First-principles data

According to r2SCAN+rVV10, hexafluoroacetylacetone (enol) adsorbed on fluorinated monoclinic HfO2(-111), with 18.3 F per nm² (molecular adsorption, coverage 0.76 nm⁻²) (remark: the surface is metastable, as it has a lower form; a bond of the surface opens) has a deformation energy of the surface of 0.62 eV, an energy cost of distorting the adsorbate from its free geometry to its adsorbed geometry of 0.41 eV, an E_int between the deformed adsorbate and surface of -2.01 eV and a non-local dispersion part of the adsorption energy of -0.52 eV. At the optB88-vdW//rev-vdW-DF2 level, Co(acac)2 adsorbed on Co/Si-terminated CoSi2(110) (acac: acetylacetonate) (remark: the same calculation in rev-vdW-DF2 missed its lab check) shows an Ead (negative = bound) of -3.13 eV and an energy of formation from Co(s), CH₄(g), H₂O(g) and H₂(g) of 7.83 eV. At the r2SCAN meta-GGA level, a Ga atom (bonded to 4 O; 3.44 Å from the defect) at an O vacancy holding one H (charge +1; as H on metal; the missing O was bonded to 2 In and 2 Zn; nearest metals Zn at 1.8 Å, In at 2.2 Å, Zn at 2.6 Å, In at 3.1 Å and Ga at 3.1 Å) in amorphous indium gallium zinc oxide with an atomic ratio of In:Ga:Zn = 3:1:1 (remark: not checked against measurements; a learned potential made the glass; without the cell's charged background, about 0.2 eV higher per unit of positive charge; with the core hole its sign may differ) shows a Ga 1s binding energy shift without final-state effects, relative to the Ga average in the defect-free film of 0.04 eV and a defect-induced initial-state shift in the Ga 1s binding energy of the same atom of -0.06 eV. At the RPBE//PBE0-D3(BJ) level, the gas-phase reaction TaBr5 → TaBr4 + Br (remark: not checked against measurements) shows a molar reaction enthalpy at 298 K of 255.1 kJ mol⁻¹. According to detailed balance with unit sticking on rev-vdW-DF2, CH₃CH₂CH₃/Rh(111) (remark: this method missed its lab check on binding energies) has a log10 of the thermal desorption rate constant k_des in s⁻¹ at 200 °C of 10.9, a log10 of the thermal desorption rate constant k_des in s⁻¹ at 300 °C of 11.6 and a log10 of the thermal desorption rate constant k_des in s⁻¹ at 400 °C of 12.1. At the transition-state theory on rev-vdW-DF2//r2SCAN+rVV10 level, the etch step (*O)3TiF + HCl(g) → (*O)2TiClF···*OH (HCl adding across the Ti-O back bond; Ti in place of the reacting Si atom) on (101) surface of α-cristobalite SiO₂ with a single-silanol density of 4.9 nm⁻² (1.63 nm² slab model) (remark: r2SCAN+rVV10 missed its lab check on barriers) shows a decadic logarithm of the barrier-crossing frequency per vacant site in s⁻¹ from the gas at 1 Torr and 25 °C of 0.6, a decadic logarithm of the barrier-crossing frequency per vacant site in s⁻¹ from the gas at 1 Torr and 250 °C of 1.4, a decadic logarithm of the barrier-crossing frequency per vacant site in s⁻¹ from the gas at 1 Torr and 600 °C of 2.0, a decadic logarithm of the barrier-crossing rate constant in s⁻¹ from the adsorbed state at 25 °C of 3.1, a decadic logarithm of the barrier-crossing rate constant in s⁻¹ from the adsorbed state at 250 °C of 7.0 and a decadic logarithm of the barrier-crossing rate constant in s⁻¹ from the adsorbed state at 600 °C of 9.1. At the r2SCAN+rVV10//rev-vdW-DF2 level, the elementary step *Zn(C₂H₅)₂ + *MoOF₄ → *Zn(C₂H₅)₂F + *MoOF₃ on the Mo(110) surface (remark: this method puts whole depositions too far uphill; a bond is so stretched that an adsorbate may be little more than its pieces) shows a ΔEr (each adsorbed species calculated separately) of -0.35 eV. At the rev-vdW-DF2 on r2SCAN+rVV10 geometries level, the reaction B-O + HF → B-F + H-O of one molecule with one B-O bond in borosilicate glass with an atomic ratio B:Si = 4:15 (modeled as Si₃₀B₈O₇₂) (local environment of one typical 1.36 Å bond: 3 O around the attacked B, 1 B and 1 Si around the departing O, with a 125° bond angle at the latter) (remark: not checked against measurements; the glass is a bond-switching model) shows an energy of the pre-reaction complex relative to the gas-phase molecule and the bare glass of -0.39 eV. According to HISS, fluorine substituting for oxygen in amorphous InGaZnO₄ generated with a cooling rate of 3 K/ps (O site, original bond lengths 1.97 Å (Zn) and 2.10, 2.27, 2.45 Å (In), Fermi energy at the CBM, relative to ½F₂ and ½O₂) (remark: a learned potential made the glass; not checked against measurements; one site in one model) has an E^f (q = +1) of -0.91 eV. At the PBE0-D3(BJ) on r2SCAN+rVV10 geometries level, the reaction Y-O + HF → Y-F + H-O of one molecule with one Y-O bond in amorphous Y2O3 (at one 2.21 Å bond picked as typical, with the attacked Y bonded to 6 O, and the leaving O to 4 Y at angles of 94°, 106° and 132° to the bond) (remark: the same calculation in r2SCAN+rVV10 missed its lab check on reaction energies; a learned potential made the glass; other bonds change too; the search is unsure in glasses with a metal; the molecule falls apart with no barrier; the attacked bond doesn't fully break) shows a reaction energy relative to the gas-phase molecule and the pristine glass (negative = exothermic) of -1.00 eV. At the CCSD(T)//ωB97X-D3(BJ) level, the Sn(SiH₃)₂ + SiH₃ dissociation channel of the isolated Sn(SiH₃)₃ molecule (remark: not checked against measurements) shows a 0 K bond dissociation energy of 1.95 eV. At the PBE0-D3(BJ) level, gaseous FeF (remark: a ground state's spin is unsure) shows an energy of the broken-symmetry quartet relative to the sextet of 32.6 kJ/mol. According to CCSD(T)//ωB97X-D3(BJ), the gas-phase dissociative ionization e⁻ + BuPO3H2 → CH3CH2CH2CH2PO2OH + H⁺ + 2 e⁻ (parent molecule: butylphosphonic acid) (remark: not checked against measurements) has a 0 K thermochemical threshold energy of 18.51 eV. According to r2SCAN meta-GGA, an O atom (bonded to 3 Ga at 1.85 to 2.02 Å) in amorphous In-Ga oxide (In:Ga = 1:5) (defect-free, quenched sample 2) (remark: such values missed their lab check; a learned potential made the glass) has a C_Q(¹⁷O) of 5.66 MHz and an electric field gradient asymmetry parameter of 0.29. According to ωB97M-V/SMD//B3LYP-D4 with 12 explicit outer waters, [HfCl₂(OH)₄]²⁻(aq) (oct., spin mult. 1) has a total IAO charge on the outer water molecules of -0.49 e. At the rev-vdW-DF2 level, NiCl₂ + Al → AlCl + NiCl (all species adsorbed on Al/Ni-terminated NiAl(110)) shows a Ni-Cl separation at the saddle point for the dissociating bond of 2.19 Å, a Cl···Al distance in the TS geometry (bond making) of 3.24 Å, a ν‡ (magnitude of the imaginary frequency, fixed slab) of 75 cm⁻¹, a total net Bader charge of the adsorbed species in the TS geometry of -0.68 e and a change in forward activation energy on including zero-point energy of -0.01 eV. According to rev-vdW-DF2, two-layer InSe in parallel orientation (lower layer AbbA, upper layer BccB) (biaxial strain of +4%, stacking sequence read from the bottom up, capital letters denote anions) (remark: not checked against measurements; sensitive to the choice of valence shells) has a van der Waals gap (distance between facing atomic planes) of 2.911 Å. According to HSE06-D3(BJ)//r2SCAN+rVV10, the etch step (*Si)2(*SiCl)SiCl + H2O(g) + H2O(g) → (*Si)2(*SiCl)Si(OH) + HCl(g) + H2O(g) (H2O replacing Cl, with a second H2O as the proton's relay) on Si(100)(2×1) with two Cl atoms per dimer (one on each Si) (1.18 nm² slab model) (remark: r2SCAN+rVV10 missed its lab check on barriers) has an E_act (adsorbed reactants → TS) of 0.29 eV, a barrier height relative to the separated reactants of -0.14 eV, a reverse activation energy relative to the adsorbed products of 0.40 eV and a ΔE_overall (maximum of later-state minus earlier-state energy, incl. desorption) of 0.76 eV. At the r2SCAN+rVV10//rev-vdW-DF2 level, *CH₃C(CH₂)CH₃ → *CH₃C(CH)CH₃ + *H on the Al/Co-terminated CoAl(110) facet (remark: not checked against measurements; the slab's lower magnetic state isn't used) shows a ΔEr (each adsorbed species calculated separately) of -0.20 eV. At the transition-state theory on PBE0-D3(BJ) level, the gas-phase reaction BH2(iPr) → BH3 + propene (remark: not checked against measurements; the saddle lies below the separated products) shows a base-10 logarithm of the high-pressure limiting rate constant (in s⁻¹) at 200 °C of 2.2, a base-10 logarithm of the high-pressure limiting rate constant (in s⁻¹) at 300 °C of 4.9 and a base-10 logarithm of the high-pressure limiting rate constant (in s⁻¹) at 400 °C of 6.7. At the r2SCAN meta-GGA level, phosphorus at the nitrogen position (P_N) in gallium nitride (charge 0, C3v symmetry, local vibrational mode: the highest of 2, 2-fold degenerate, in a phonon gap) shows a fractional contribution of the defect's phosphorus atom to the kinetic energy of the mode of 0.73, a largest single-atom fractional contribution to the mode kinetic energy among the 3 Ga neighbors 2.20 Å away from the P of the defect of 0.09, a fraction of the mode's kinetic energy on a Ga atom 2.21 Å from the defect's P atom of 0.07, a mode KE fraction on one Ga at 2.20 Å from defect P (2nd highest of 3 values) of 0.03 and a 3rd highest kinetic energy distribution (KED) fraction among the 3 gallium atoms 2.20 Å from the defect's phosphorus of 0.03. At the r2SCAN meta-GGA level, an oxygen vacancy adjacent to a hydrogen interstitial (V_O–Hᵢ) in ordered Hf₀.₅Zr₀.₅O₂ (Pc, #7) (ferroelectric orthorhombic phase with alternating (001) planes of Hf and Zr, q = -1, at the O site neighboring 2 Hf at 2.13–2.25 Å and 2 Zr at 2.13–2.26 Å) (remark: such values missed their lab check) shows an initial-state chemical shift of the oxygen 1s binding energy for one atom 3.0 Å from the centre of the defect, referenced to the perfect lattice of -0.05 eV, an initial-state chemical shift of the oxygen 1s binding energy for one atom 3.1 Å from the centre of the defect, referenced to the perfect lattice of -0.32 eV, an initial-state chemical shift of the oxygen 1s binding energy for one atom 3.2 Å from the centre of the defect, referenced to the perfect lattice of -0.18 eV, an initial-state chemical shift of the oxygen 1s binding energy for one atom 3.5 Å from the centre of the defect, referenced to the perfect lattice of -0.28 eV, an initial-state chemical shift of the oxygen 1s binding energy for one atom 3.6 Å from the centre of the defect, referenced to the perfect lattice of -0.02 eV and an initial-state chemical shift of the oxygen 1s binding energy for one atom 3.7 Å from the centre of the defect, referenced to the perfect lattice of -0.25 eV. According to LDA on r2SCAN+rVV10 geometries, strontium substituted on the zirconium site at the 180° domain wall on (010) in ferroelectric Pca2_1 ZrO₂ (DW type: tetragonal pattern conserved with no polar-layer offset, charge: -2, defect position in nonpolar parent cell: (0, 0, 0), DW area per defect: 54 Å², DW motion: O stays in its cation tetrahedron) (remark: not checked against measurements) has an energy barrier for moving the defect-free domain wall over the same wall area of 0.174 eV. According to HSE06 (relaxed in HSE06), the fluorine-on-oxygen substitutional defect in amorphous indium-gallium-zinc oxide (In:Ga:Zn molar ratio of 2:3:1) (site-averaged) (remark: a learned potential made the glass; not checked against measurements; some of its traps are shallow in r2SCAN, and may ionise in a larger cell) has a (+/-) CTL below the CBM of -0.59 eV.